Simulation summary

With r2SCAN+rVV10, we obtain for a substrate-free HfO2 film 8 cation layers thick, cut parallel to the (110) plane of the monoclinic P21/c crystal (biaxially strained by +1.5%, no adsorbates) (remark: not checked against measurements) an in-plane stress σ along the 5.33 Å cell vector (bulk reference at the same strain, + tensile, − compressive) of 4.22 GPa, a normal stress in the film plane at 90° to the 5.33 Å cell edge for bulk material under identical strain (compression negative) of 6.50 GPa, an abs(σ_xy) of the bulk at equal strain (x ∥ 5.33 Å cell edge, xy = film plane) of 0.01 GPa, a surface stress component parallel to the 5.33 Å lattice vector (positive = tensile) of -1.49 N/m, an in-plane surface stress normal to the 5.33 Å lattice vector (positive = tensile) of 1.56 N/m and a magnitude of the shear component of the surface stress along the 5.33 Å axis of 0.15 N/m.
Calculations on F on O's site in θ-Al2O3 (space group C2/m) (charge 0, spin 1/2, on the O site with 3 Al at a mean 1.79 Å, about Cs symmetry, nucleus: Al with 6 O at 1.84 to 2.01 Å, 3.23 Å from the atom with the most spin, mean of 2 alike) with hybrid DFT (HSE06) (remark: this charge is never the stable one; the isotropic part lacks core polarization) yield a principal ²⁷Al hyperfine coupling of smallest magnitude of 27.4 MHz, an aluminum-27 A-tensor principal value ranked second by magnitude of 27.5 MHz and a principal ²⁷Al hyperfine coupling of largest magnitude of 31.6 MHz.
Calculations on O at the Σ9 symmetric tilt grain boundary with [1-10] tilt axis and (114) habit plane in fcc Ir (1.25 nm² per solute atom) with DFT (r2SCAN) (remark: not checked against measurements; the parted cell's thin grains changed as it relaxed) yield an E_seg^FS (substitutional site in bulk Ir → most stable site on either fracture surface, negative = bound) of -4.05 eV.
Calculations on H2S/diamond(100)-(2×1) with one H on every dimer atom (0.99 intact molecules per nm²) with r2SCAN+rVV10 yield a q_ads (Bader, net) of -0.01 e and a VL shift upon adsorption of -0.03 eV.
Calculations on Mo(C2H5)I3(a) → MoI3(a) + C2H5(a) on the molybdenum (110) surface with RPBE//rev-vdW-DF2 (remark: this method puts whole depositions too far uphill; a bond is so stretched that an adsorbate may be little more than its pieces) yield a reaction energy E_rxn, non-interacting separate adsorbates of -0.36 eV.
With DFT (r2SCAN), we obtain for an O atom (neighbours Ga at 1.80 Å (which has 4 O), Ga at 1.84 Å (4 O), Zn at 2.03 Å (4 O)) in amorphous InGaZnO4 of low density (4.75 g/cm³) (defect-free, quenched sample 6) (remark: not checked against measurements; a learned potential made the glass) an O 1s BE shift (initial state only) vs. mean O BE of the defect-free film of -0.24 eV.
Calculations on the reaction SiH2Cl2* → SiHCl2* + H* on Ni/Si-terminated NiSi(111) precovered with 1.9 acac per nm² (1.54 nm² cell, acac: acetylacetonate) with harmonic transition-state theory on optB88-vdW//rev-vdW-DF2 (remark: the same calculation in rev-vdW-DF2 missed its lab check on clean surfaces' barriers) yield a log10 of the rate constant of the forward reaction in s⁻¹ at 200 °C of 12.9, a log10 of the rate constant of the forward reaction in s⁻¹ at 300 °C of 13.0, a log10 of the rate constant of the forward reaction in s⁻¹ at 400 °C of 13.0, a log10(k_rev/s⁻¹) at 300 °C, per site at unit coverages of 3.3 and a log10 of the reactive sticking probability at 300 °C, assuming no blocking by the layer of -0.1.
Calculations on gaseous SeHI (name: hydridoiodoselenium) with r2SCAN-D4//ωB97X-D3(BJ) (remark: not checked against measurements) yield a VIE of 8.76 eV, an adiabatic ionization potential of 8.77 eV and an adiabatic EA of 2.07 eV.
With ωB97M-V//r2SCAN+rVV10, we obtain for the reaction O-H* + Hf(NMe2)4 → O-Hf(NMe2)3* + HNMe2 (Hf(NMe2)4 = tetrakis(dimethylamido)hafnium) at a full inhibitor layer of bis(dimethylamino)dimethylsilane (bound by SiMe2(NMe2)2 + H* → SiC4H12N* + C2H7N; 2.1 per nm²), less one molecule per cell, on non-crystalline SiO2 with 4.1 surface OH groups per square nanometer (simulation cell cross-section 1.45 nm²) (remark: not checked against measurements; from a constrained structure, not a true saddle; one patch of a glass that a learned potential made; the reference layer relaxed to a lower form; the slab has a lower form) a transition-state energy relative to the separated reactants of -0.73 eV and a ΔE‡ (from the adsorbed state) of 0.15 eV.
Calculations on the gas-phase dissociative electron attachment e⁻ + SeMe(SH) → SeMe + SH⁻ with B2GP-PLYP-D3(BJ)//ωB97X-D3(BJ) (remark: not checked against measurements) yield a thermochemical threshold E_th(0 K) of 0.16 eV.
Calculations on the reaction Ru(acac)2(CO)2* → Ru(CH3C(O)CHC(CH2)O)(acac)(CO)2* + H* on Ru(0001) precovered with 13.2 Al per nm² (1.59 nm² cell, acac: acetylacetonate) with r2SCAN+rVV10//rev-vdW-DF2 (remark: the same calculation in rev-vdW-DF2 missed its lab check on clean surfaces' barriers; the surface itself rearranges; the search may have missed a lower arrangement of the layer) yield an E_TS relative to the gas-phase reactant of -2.59 eV.
With r2SCAN on r2SCAN+rVV10 geometries, we obtain for Ba in place of Hf at the 180° domain wall on (010) in polar orthorhombic (Pca21) Hf0.5Zr0.5O2 (with the tetragonal pattern reversed and the polar layers in register, which is locally Pbca, cations ordered in planes that alternate along c, charge -2, defect at (0, 0, 0) of the non-polar parent's cell, one defect per 53 Å² of wall) (remark: not checked against measurements; uncorrected for its images' field, which can attract the wall) an E_b to the domain wall (positive if attractive) of 0.172 eV and an energy difference between the two domains (absolute value) of 0.000 eV.